DFT results

ScCu2InO4 (space group P-3m1)
functional: LDA
stiffness matrix element C13: 122.2 GPa
stiffness matrix element C33: 401.4 GPa
stiffness matrix element C44: 18.49 GPa

InTe (101) (space group I4/mcm), 5.4 Å thin film
functional: PBE
remark: doubtful: it includes the strain energy of another functional's geometry
surface energy σ: 0.13 J/m2

Ta3NbS7Se (space group P3m1), neutral S vacancy (site 7 of 7), 36-atom cell, from the pure elements
functional: LDA
remark: doubtful: it includes the strain energy of another functional's geometry
ΔEf: 2.81 eV

SnSeS, (110) film, about 8 Å thick ({100} on the underlying cubic axes), with Te for the outermost S
functional: HSE06@PBE
ionization energy: 5.76 eV

YGe3 (001) (space group Cmcm), 3.9 Å thin film
functional: PBEsol
calculated energy gap: 0.00 eV

Ni3Al4 (space group C2/m)
functional: AM05
density of states within about 0.2 eV of the Fermi energy: 0.497 states/eV per atom

ordered PdGe0.125Si0.875 (space group Pm)
functional: PBEsol
volume per atom: 14.7 Å³/atom

LiCuS (11-20) (space group P63/mmc), 3.9 Å thin film
functional: PBE
surface energy σ: 0.38 J/m2

Al2GaP2As (space group Imm2), (010) surface, 7.9 Å film
functional: RPBE+D3
ionization energy: 5.24 eV

ordered ZnTe0.5Se0.5 (space group P-4m2)
functional: PET-MAD-S 1.6 (machine-learned potential)
volume per atom: 25.5 Å³/atom

PtCo2Si6 (001) (space group Immm), 5.7 Å thin film
functional: PET-OMat-S (machine-learned potential)
surface energy σ: 1.63 J/m2

In2GaP3 (space group P3m1)
functional: LDA
a-axis length: 4.023 Å
cell length c: 9.874 Å